VW7 (space group P4/mmm)
functional: HSE06
lowest optical phonon at the zone centre (negative if imaginary): 130.6 cm⁻¹

Zn4NiCuGa2 (space group P4/mmm)
functional: PBEsol
lowest optical phonon at the zone centre (negative if imaginary): -74.84 cm⁻¹